Calculated properties

Task: estimate the r2SCAN result for rhombohedral RbCrF<sub>6</sub> (space group R-3) ((0001) biaxial strain, ε = -2.4%).
Answer: strain normal to the (0001) plane 1.034 %

Q: What does HSE06 give for In3Ga4P6As (space group R3m) (+1.5% biaxial strain in the (0001) plane)?
A: The strain normal to the (0001) plane is -0.714 %.

Q: What does r2SCAN give for beta-TeO<sub>3</sub> ((0001) biaxial strain, ε = -1%)?
A: The strain normal to the (0001) plane is 0.623 %.

Q: What does r2SCAN give for Na2TaBiO6 (space group R3) (-0.8% biaxial strain in the (0001) plane)?
A: The strain normal to the (0001) plane is 0.769 %.